Computed values

r2SCAN on HSE06 geometries predicts that a sulfur dopant on a nitrogen site (S_N) in AlN (aluminium nitride) (charge 0, spin 1/2, about Cs symmetry, nucleus: N with 4 Al at 1.88 to 1.89 Å, 1.89 Å from the atom with the most spin) has a quadrupole coupling eQVzz/h of ¹⁴N of -0.38 MHz and a net spin on the atom (in its Voronoi cell) of 0.037 electrons.